First-principles data

Si–Sb bond cleavage in SiF3–SbH2 (cluster model of Sb-doped Si) by aqueous OH⁻, 3 additional explicit water molecules, 1 M etchant, associative mechanism by r²SCAN-D4/SMD//B3LYP-D4 (remark: this method missed its lab check; in ωB97M-V/SMD it lies below a neighboring minimum, so is no barrier from that side) -> Gibbs energy ΔG of transition state 3 (hydrogen transfer step) with respect to infinitely separated reactants at 25 °C -52.9 kJ/mol
OH⁻-mediated Si–N bond breaking in the SiF3-NHSi(NH2)3 cluster model of silicon nitride in water, 3 additional explicit water molecules, 1 M etchant, associative mechanism by ωB97M-V/SMD//B3LYP-D4 (remark: this method missed its lab check; in ωB97M-V/SMD it lies below a neighboring minimum, so is no barrier from that side) -> Gibbs energy ΔG of transition state 3 (hydrogen transfer step) with respect to infinitely separated reactants at 25 °C -22.5 kJ/mol
the aqueous cleavage of the Si-O bond of Si(OH)2-O in the ring Si(OH)2O(SiH2O)2 (a cluster model of strained SiO2) by HF with HCl, 3 further explicit waters, etchant at 1 mol/L, its parts already together, associative path by ωB97M-V/C-PCM//B3LYP-D4 (remark: this method missed its lab check; in ωB97M-V/SMD it lies below a neighboring minimum, so is no barrier from that side) -> free energy of the third transition state (Si-O bond breaking with hydrogen transfer) with respect to the isolated reactants at 25 °C 45.7 kJ/mol
reaction of H3O⁺(aq) with the SiO2 model cluster Si(OH)2F-OSi(OH)3 that hydrolyzes the Si–O bond, 2 additional explicit water molecules, 1 M etchant, associative mechanism by ωB97M-V/C-PCM//B3LYP-D4 (remark: this method missed its lab check; in ωB97M-V/SMD it lies below a neighboring minimum, so is no barrier from that side; probably too high, as the hydronium must stay beside the bond) -> free energy of the third transition state (Si-O bond breaking with hydrogen transfer) with respect to the isolated reactants at 25 °C 71.8 kJ/mol